DFT results

We ran HISS on the Au1 Sb1 Sn4(0 0 1) surface (C2/c) (11.8 Å film) (remark: doubtful: it includes the strain energy of another functional's geometry) and found that its γ_surf is 0.41 J/m².

We ran PBEsol on a sodium-for-lithium substitution (NaLi) (6-fold site) in Co1 F6 Li2 Mg1 (R3) (1 in 8) and found that its energy of substitution is 0.62 eV.

When the (100) surface of Ca6ZnAl (I4/mmm) (10.5 Å film) is calculated with HSE06, the theoretical bandgap is 0.00 eV.

When the rutile magnesium difluoride(1 1 0) surface (P4_2/mnm) (13.1 Å film) is calculated with HSE06, the EA is 2.28 eV.

When Hg2 S5 Zn3 (Imm2) is calculated with PET-OMat-S (machine-learned potential), the Voigt–Reuss–Hill shear modulus is 24.40 GPa, the polycrystalline Young's modulus (Hill) is 64.32 GPa, the VRH Poisson's ratio is 0.318, the polycrystalline longitudinal sound velocity is 4.060 km s⁻¹, the polycrystalline shear wave velocity is 2.096 km s⁻¹ and the θD from elastic constants is 246.9 K.

When a silver-for-platinum substitution (AgPt) (site 1 of 3) in Ba2 Ga3 Pt4 Sb1 (C222) (1 in 12) is calculated with PBEsol, the DOS within ~0.4 eV of EF is 0.415 states/eV per atom.

When the Ag1 Co1 Y2(1 1 0) surface (P4/mmm) (4.7 Å film) is calculated with MACE-MPA-0 (machine-learned potential), the γ_surf is 0.82 J/m².

We ran PBEsol on a (11-20) surface slab of As2 Mg2 Y1 (about 11 Å thick (on the ordered crystal's own axes), with Al for the outermost Mg) and found that its DOS within ~0.2 eV of EF is 0.235 states/eV per atom.

When Br4 Cs1 F2 Rb1 V1 (I-4m2) is calculated with LDA+U, the magnetic moment per atom is 0.11 μ_B/atom.

When Mn substituting for Ti in ZrTi2TaGe2 (P4mm) (1 in 8) is calculated with r2SCAN, the lattice parameter a is 3.712 Å, the c lattice constant is 7.350 Å, the doped-site bond distance d_avg, averaged over the 8 nearest neighbours is 2.600 Å and the ΔV_atom/V_atom is -1.094 %.

When the Co1 Ga3 Ti2(10-10) surface (P6_3/mmc) (4.3 Å film) is calculated with r2SCAN, the DOS within ~0.2 eV of EF is 0.794 states/eV per atom, the spin polarization near EF is -6.33 % and the maximum local spin moment is 1.140 μB.

When a molybdenum-for-vanadium substitution (Mo_V) in Mg1 O2 V1 (I4_1/amd) (1 in 8) is calculated with r2SCAN, the lattice parameter a is 6.044 Å, the c lattice constant is 8.446 Å, the doped-site bond distance d_avg, averaged over the 6 nearest neighbours is 2.221 Å and the ΔV_atom/V_atom is 0.434 %.

When a (0 1 0)-oriented surface of iron diantimonide (FeSb2) (Pnnm) (16.1 Å film) is calculated with PBEsol (remark: doubtful), the electron work function is 4.68 eV.

We ran r2SCAN+D3(BJ)-ATM on a neutral yttrium vacancy defect (VY) (site 3 of 4) in Al1 N8 Sc1 Y6 (P2/m) (32-atom cell, from the pure elements) and found that its defect formation enthalpy ΔHf is 9.22 eV.

When Au1 Ba1 In1 Zn1 (R3m) is calculated with PBEsol, the θD from elastic constants is 171.1 K.

When a cadmium-for-indium substitution (CdIn) in Hg2 In2 Sr1 (I4/mmm) (1 in 10) is calculated with SOGGA11, the DOS within ~0.4 eV of EF is 0.392 states/eV per atom.

We ran PET-MAD-S 1.6 (machine-learned potential) on Ir1 Sr1 Ta1 (P4/nmm) and found that its V/N is 25.6 A^3/atom.

We ran HSE06 on Bi1 O8 V2 Y1 (I-4m2) and found that its V/N is 13.8 A^3/atom.

When Cd1 Hg2 Se5 Zn2 (Imm2) is calculated with Stillinger-Weber (force field), the V/N is 25.8 A^3/atom.

When TaAuAl (P4/nmm) is calculated with PET-OMat-S (machine-learned potential), the softest optical mode frequency at q = 0 (negative if unstable) is 59.16 cm^-1.

When the Bi1 Ca1 Li1(0 1 0) surface (Pnma) (11.7 Å film) is calculated with mBEEF, the EA is 2.80 eV.

We ran r2SCAN+rVV10 on a titanium-for-zirconium substitution (TiZr) in Fe3 Mo1 Zr2 (R-3m) (1 in 12) and found that its DOS within ~0.4 eV of EF is 0.714 states/eV per atom, its spin polarization near EF is 0.10 %, its total magnetization of the cell is 0.367 μB and its maximum local spin moment is 2.516 μB.

We ran r2SCAN+rVV10 on Ti substituting for Sb (site 1 of 2) in GeSb2Te4 (R3m) (1 in 8) (remark: doubtful) and found that its energy of substitution is -1.50 eV.

When an aluminum-for-silicon substitution (AlSi) in dipalladium silicide (Pd2Si) (Fm-3m) (1 in 8) is calculated with r2SCAN+SOC, the energy of substitution is -0.33 eV.